{"compound": "AlN", "system": "S at the N position next to an Al-site vacancy, total magnetic moment 3 μB for q = +1 and 2 μB for q = 0", "method": "DD-r2SCAN", "remark": "the spin is unsure; such values missed their lab check", "lattice relaxation energy in charge state +1, starting from the relaxed structure of charge state 0 [eV]": 0.85, "SHR in charge state +1, from the geometry of charge state 0": 12, "effective phonon energy at charge +1, +1/0 configuration coordinate [meV]": 62, "lattice relaxation energy in charge state 0, starting from the relaxed structure of charge state +1 [eV]": 0.84, "SHR in charge state 0, from the geometry of charge state +1": 12, "effective phonon energy at charge 0, +1/0 configuration coordinate [meV]": 65}
{"compound": "4H-SiC", "space_group": "P63mc", "system": "Sc on Si's site next to interstitial C, on the quasi-cubic site of Si, net spin 1 μB at charge 0 and 0 μB at charge -1, in a metastable form at charge -1", "method": "r2SCAN", "remark": "such values missed their lab check", "lattice relaxation energy in charge state 0, starting from the relaxed structure of charge state -1 [eV]": 0.53, "SHR in charge state 0, from the geometry of charge state -1": 9.0, "effective phonon energy at charge 0, 0/-1 configuration coordinate [meV]": 54, "lattice relaxation energy in charge state -1, starting from the relaxed structure of charge state 0 [eV]": 0.53, "SHR in charge state -1, from the geometry of charge state 0": 8.3, "effective phonon energy at charge -1, 0/-1 configuration coordinate [meV]": 58}
{"compound": "hexagonal La2O3", "system": "Cr at the La position, total magnetic moment 0 μB for q = +3 and 1 μB for q = +2", "method": "HISS", "remark": "a lower electronic state was found; such values missed their lab check", "lattice relaxation energy in charge state +3, starting from the relaxed structure of charge state +2 [eV]": 1.26, "SHR in charge state +3, from the geometry of charge state +2": 38, "effective phonon energy at charge +3, +3/+2 configuration coordinate [meV]": 29, "lattice relaxation energy in charge state +2, starting from the relaxed structure of charge state +3 [eV]": 1.28, "SHR in charge state +2, from the geometry of charge state +3": 38, "effective phonon energy at charge +2, +3/+2 configuration coordinate [meV]": 30}
{"compound": "GaN", "system": "Sc at the Ga position next to a N self-interstitial, total magnetic moment 1 μB for q = +2 and 2 μB for q = +1", "method": "r2SCAN", "remark": "one charge would lose its carrier to a band; from an extrapolated curve; such values missed their lab check", "lattice relaxation energy in charge state +2, starting from the relaxed structure of charge state +1 [eV]": 0.74, "SHR in charge state +2, from the geometry of charge state +1": 17}
{"compound": "m-ZrO2", "system": "Cd at the Zr position, total magnetic moment 0 μB for q = 0 and 1 μB for q = -1", "method": "DD-r2SCAN", "remark": "a lower electronic state was found; one charge is never the lowest (negative U); from an extrapolated curve; such values missed their lab check", "lattice relaxation energy in charge state -1, starting from the relaxed structure of charge state 0 [eV]": 4.27}
{"compound": "monoclinic Ga2O3", "system": "S at the O position next to an O-site vacancy, O sites: CN = 3 to Ga, d_avg = 1.91 Å, and CN = 4 to Ga, d_avg = 2.01 Å, M = 1 μB (q = +3), 0 μB (q = +2)", "method": "DD-r2SCAN", "remark": "one charge is never the lowest (negative U); the same atoms are lower as another defect; the pair isn't bound at some charges; such values missed their lab check", "lattice relaxation energy in charge state +3, starting from the relaxed structure of charge state +2 [eV]": 1.09, "SHR in charge state +3, from the geometry of charge state +2": 29, "effective phonon energy at charge +3, +3/+2 configuration coordinate [meV]": 31, "lattice relaxation energy in charge state +2, starting from the relaxed structure of charge state +3 [eV]": 1.50, "SHR in charge state +2, from the geometry of charge state +3": 35, "effective phonon energy at charge +2, +3/+2 configuration coordinate [meV]": 38}
{"compound": "rutile SnO2", "space_group": "P4_2/mnm, No. 136", "system": "N at the O position, total magnetic moment 1 μB for q = 0 and 0 μB for q = -1", "method": "r2SCAN", "remark": "such values missed their lab check", "lattice relaxation energy in charge state 0, starting from the relaxed structure of charge state -1 [eV]": 0.95, "SHR in charge state 0, from the geometry of charge state -1": 25, "effective phonon energy at charge 0, 0/-1 configuration coordinate [meV]": 31, "lattice relaxation energy in charge state -1, starting from the relaxed structure of charge state 0 [eV]": 0.96, "SHR in charge state -1, from the geometry of charge state 0": 24, "effective phonon energy at charge -1, 0/-1 configuration coordinate [meV]": 34}
{"compound": "MgO", "system": "Mg-site vacancy, total magnetic moment 2 μB for q = 0 and 1 μB for q = -1", "method": "DD-r2SCAN", "remark": "such values missed their lab check", "lattice relaxation energy in charge state 0, starting from the relaxed structure of charge state -1 [eV]": 1.46, "SHR in charge state 0, from the geometry of charge state -1": 23, "effective phonon energy at charge 0, 0/-1 configuration coordinate [meV]": 56, "lattice relaxation energy in charge state -1, starting from the relaxed structure of charge state 0 [eV]": 1.66, "SHR in charge state -1, from the geometry of charge state 0": 24, "effective phonon energy at charge -1, 0/-1 configuration coordinate [meV]": 63}
{"compound": "ZnO", "system": "Te at the O position, total magnetic moment 0 μB for q = +6 and 1 μB for q = +5", "method": "DD-r2SCAN", "remark": "the same atoms are lower as another defect; it has rearranged away from the named sites; one charge is never the lowest (negative U); an unsure charge correction; from an extrapolated curve; such values missed their lab check", "lattice relaxation energy in charge state +5, starting from the relaxed structure of charge state +6 [eV]": 2.56}
{"compound": "InP", "system": "P self-interstitial, total magnetic moment 0 μB for q = +3 and 1 μB for q = +2", "method": "HSE06", "remark": "one charge is never the lowest (negative U); such values missed their lab check", "lattice relaxation energy in charge state +3, starting from the relaxed structure of charge state +2 [eV]": 0.61, "lattice relaxation energy in charge state +2, starting from the relaxed structure of charge state +3 [eV]": 0.73}
{"compound": "zinc-blende ZnS", "space_group": "F-43m", "system": "interstitial H, net spin 0 μB at charge +1 and 1 μB at charge 0", "method": "DD-r2SCAN", "remark": "a lower electronic state was found; one charge is never the lowest (negative U); from an extrapolated curve; such values missed their lab check", "lattice relaxation energy in charge state 0, starting from the relaxed structure of charge state +1 [eV]": 1.57}
{"compound": "h-BN", "system": "N-site vacancy, total magnetic moment 1 μB for q = 0 and 0 μB for q = -1", "method": "HISS", "remark": "such values missed their lab check", "lattice relaxation energy in charge state 0, starting from the relaxed structure of charge state -1 [eV]": 0.93, "SHR in charge state 0, from the geometry of charge state -1": 20, "effective phonon energy at charge 0, 0/-1 configuration coordinate [meV]": 41, "lattice relaxation energy in charge state -1, starting from the relaxed structure of charge state 0 [eV]": 0.73, "SHR in charge state -1, from the geometry of charge state 0": 16, "effective phonon energy at charge -1, 0/-1 configuration coordinate [meV]": 38}
{"compound": "monoclinic HfO2", "space_group": "P2_1/c, No. 14", "system": "Ti at the Hf position next to an O-site vacancy, 3-fold Hf-coordinated O site, mean distance 2.08 Å, total magnetic moment 1 μB for q = +1 and 2 μB for q = 0", "method": "r2SCAN", "remark": "the spin is unsure; such values missed their lab check", "lattice relaxation energy in charge state +1, starting from the relaxed structure of charge state 0 [eV]": 0.88, "SHR in charge state +1, from the geometry of charge state 0": 22, "effective phonon energy at charge +1, +1/0 configuration coordinate [meV]": 33, "lattice relaxation energy in charge state 0, starting from the relaxed structure of charge state +1 [eV]": 0.84, "SHR in charge state 0, from the geometry of charge state +1": 21, "effective phonon energy at charge 0, +1/0 configuration coordinate [meV]": 32}
{"compound": "bixbyite In2O3", "space_group": "Ia-3, No. 206", "system": "Ru at the In position, 6-fold O-coordinated In site, mean distance 2.18 Å, total magnetic moment 2 μB for q = +1 and 1 μB for q = 0", "method": "HSE06", "remark": "such values missed their lab check", "lattice relaxation energy in charge state +1, starting from the relaxed structure of charge state 0 [eV]": 0.73, "SHR in charge state +1, from the geometry of charge state 0": 14, "effective phonon energy at charge +1, +1/0 configuration coordinate [meV]": 48, "lattice relaxation energy in charge state 0, starting from the relaxed structure of charge state +1 [eV]": 0.73, "SHR in charge state 0, from the geometry of charge state +1": 14, "effective phonon energy at charge 0, +1/0 configuration coordinate [meV]": 45}
{"compound": "ordered Hf0.5Zr0.5O2", "space_group": "Pc, No. 7", "system": "Si at the Hf position, total magnetic moment 0 μB for q = 0 and 1 μB for q = -1, metastable configuration at q = -1", "method": "r2SCAN", "remark": "it has rearranged away from the named sites; from an extrapolated curve; such values missed their lab check", "lattice relaxation energy in charge state -1, starting from the relaxed structure of charge state 0 [eV]": 0.91, "SHR in charge state -1, from the geometry of charge state 0": 23}
{"compound": "α-Al2O3", "space_group": "R-3c, No. 167", "system": "Re at the Al position, total magnetic moment 1 μB for q = -1 and 0 μB for q = -2", "method": "r2SCAN", "remark": "such values missed their lab check", "lattice relaxation energy in charge state -1, starting from the relaxed structure of charge state -2 [eV]": 1.19, "SHR in charge state -1, from the geometry of charge state -2": 19, "effective phonon energy at charge -1, -1/-2 configuration coordinate [meV]": 53, "lattice relaxation energy in charge state -2, starting from the relaxed structure of charge state -1 [eV]": 1.12, "SHR in charge state -2, from the geometry of charge state -1": 18, "effective phonon energy at charge -2, -1/-2 configuration coordinate [meV]": 50}